Mo2Se3Te (P-1), P-1 configuration, 41% heteroatomic pairs
functional: MACE-MPA-0 (machine-learned potential)
remark: doubtful: it includes the strain energy of another functional's geometry
total-energy difference E − E(ordered Pm): -5.296 meV/atom

Ga4Se3Te (R3m)
functional: DFT-LDA
remark: doubtful: it includes the strain energy of another functional's geometry
total-energy difference E − E(ordered Pm): -4.556 meV/atom

Mo2SSe3 (Cm)
functional: PET-OMat-S (machine-learned potential)
remark: doubtful: it includes the strain energy of another functional's geometry
total-energy difference E − E(ordered Pm): 12.20 meV/atom

Ba2CaSSe3Sr (C2/m), C2/m configuration, 42% heteroatomic pairs
functional: DFT (PBEsol)
total-energy difference E − E(ordered Pm): -0.047 meV/atom

AlIn3S4 (C2/m), Cm configuration, 50% heteroatomic pairs
functional: HSE06 hybrid DFT
remark: doubtful: it includes the strain energy of another functional's geometry
total-energy difference E − E(ordered Pm): -17.16 meV/atom

B4Mo3V (Cmc21), Cmc21 configuration, 50% heteroatomic pairs
functional: HSE06 hybrid DFT
remark: doubtful: it includes the strain energy of another functional's geometry
total-energy difference E − E(ordered Pm): 5.653 meV/atom

Hf3O8Zr (P-1)
functional: B3LYP
remark: doubtful: it includes the strain energy of another functional's geometry
total-energy difference E − E(ordered Pm): -0.197 meV/atom

Bi2InSn2Tl (Pc)
functional: HSE06 hybrid DFT
remark: doubtful: it includes the strain energy of another functional's geometry
total-energy difference E − E(ordered Pm): -0.661 meV/atom

GeNiRhSi3 (P21/m)
functional: optPBE-vdW
remark: doubtful: it includes the strain energy of another functional's geometry
total-energy difference E − E(ordered Pm): 0.324 meV/atom

Mg2ZnHgTe4 (Amm2)
functional: vdW-DF-cx
remark: doubtful: it includes the strain energy of another functional's geometry
total-energy difference E − E(ordered Pm): -0.085 meV/atom

PdPt3Si4 (P-1)
functional: rMS-RPBEl
remark: doubtful: it includes the strain energy of another functional's geometry
total-energy difference E − E(ordered Pm): -2.204 meV/atom

Al2GaGeRhSc3Sn (Ima2)
functional: r2SCAN+rVV10
remark: doubtful: it includes the strain energy of another functional's geometry
total-energy difference E − E(ordered Pm): 1.762 meV/atom

Co3Ni4RuSi4 (Cc)
functional: DFT (PBEsol)
total-energy difference E − E(ordered Pm): 0.572 meV/atom

Hf3Rh4Si4Ti (Cc)
functional: HSE12
remark: doubtful: it includes the strain energy of another functional's geometry
total-energy difference E − E(ordered Pm): 1.789 meV/atom

Al2GaInP3Sb (Ima2)
functional: PBE0
remark: doubtful: it includes the strain energy of another functional's geometry
total-energy difference E − E(ordered Pm): -5.301 meV/atom

La2NaSSe3Tl (C2/m), C2/m configuration, 42% heteroatomic pairs
functional: PET-MAD-S 1.6 (machine-learned potential)
total-energy difference E − E(ordered Pm): 5.920 meV/atom

Na2Sb2SeS3 (C2/m)
functional: HSE12
remark: doubtful: it includes the strain energy of another functional's geometry
total-energy difference E − E(ordered Pm): 1.709 meV/atom

K2MgSSe3Zr (C2/m), C2/m configuration, 44% heteroatomic pairs
functional: DFT (PBEsol)
total-energy difference E − E(ordered Pm): 7.960 meV/atom

Na2MgZrSeS3 (C2/m), C2/m order with 44% unlike pairs
functional: HSE06 hybrid DFT
total-energy difference E − E(ordered Pm): 0.096 meV/atom

NbS4Ta (Pc)
functional: SevenNet-0 (machine-learned potential)
remark: doubtful: it includes the strain energy of another functional's geometry
total-energy difference E − E(ordered Pm): -2.896 meV/atom

In4N3P (Cm)
functional: GFN1-xTB (tight binding)
total-energy difference E − E(ordered Pm): -6.323 meV/atom

Bi4SSeTe4 (C2/m), C2/m configuration, 67% heteroatomic pairs
functional: HSE06+D3
total-energy difference E − E(ordered Pm): -0.036 meV/atom

Hg4SSe3 (Cm)
functional: DFT-LDA
remark: doubtful: it includes the strain energy of another functional's geometry
total-energy difference E − E(ordered Pm): 0.428 meV/atom

Ba2Pd2S3Se (P-1)
functional: optB88-vdW
remark: doubtful: it includes the strain energy of another functional's geometry
total-energy difference E − E(ordered Pm): -2.800 meV/atom

BiInS3Sb2Te3 (Cm), Cm configuration, 67% heteroatomic pairs
functional: HSE06+D3(BJ)
remark: doubtful: it includes the strain energy of another functional's geometry
total-energy difference E − E(ordered Pm): 4.699 meV/atom